crystal  symmetry  case  functional  remark  result
tetragonal Sr2MnO3Cl  P4/nmm  (100) face, d_slab = 7.7 Å  DFT-HSE06  -  computed bandgap 2.11 eV
orthorhombic Li2H4O2BrI  Pmm2  neutral I-on-Br antisite defect (IBr), 40-site supercell, all Δμ = 0 relative to the elemental phases  DFT (LDA)  doubtful: it includes the strain energy of another functional's geometry  defect formation energy 0.33 eV
trigonal LaPtSn  P31m  neutral Pt vacancy (VPt) (next to 3 La and 6 Sn), supercell of 27 atoms  HISS  -  average DOS within approximately ±0.4 eV of the Fermi level 0.319 states/eV per atom
monoclinic Mg2CdSn3O6  Cm  -  HISS  -  computed widest gap in the density of states around EF 3.136 eV; computed occupied-unoccupied gap 3.136 eV
monoclinic NbPt4Pd2  C2/m  (110) face, d_slab = 10.7 Å  r2SCAN+SOC  -  average DOS within approximately ±0.2 eV of the Fermi level 0.660 states/eV per atom
tetragonal TaW4Ge2Si8  I4/mmm  Al substitutional on Si (AlSi) (site 2 of 4), x_Al = 12.5%  r2SCAN+SOC  -  average DOS within approximately ±0.4 eV of the Fermi level 0.225 states/eV per atom
Ba3Au2Zn2As4  P-3m1  Cd substituting for Au, 1 in 6  r2SCAN0  doubtful  total spin magnetic moment of the cell 0.500 μ_B; largest on-site spin moment 0.048 μ_B
tetragonal Sr4Sb2O  I4mm  -  SCAN+rVV10  -  direction-averaged hole mass mh (harmonic mean) 0.310 m_0
Pb2CdS3  Imm2  (100) surface, 10.6 Å film  HISS  -  electron affinity (EA) 4.04 eV
beta-InSe  P63/mmc  neutral In vacancy, 32-atom cell  rev-vdW-DF2  doubtful: the moment doesn't fit the electron count, so bands are partly filled on this k-mesh  total spin magnetic moment of the cell 0.554 μ_B; largest on-site spin moment 0.040 μ_B
orthorhombic SrO2  Immm  (100) face, d_slab = 10.5 Å  HISS  -  electron affinity (EA) 0.74 eV
monoclinic Al4NAs3  C2  neutral Al self-interstitial (Al_i), 48-site supercell, all Δμ = 0 relative to the elemental phases  PET-OMAD-S (machine-learned potential)  -  defect formation energy -0.19 eV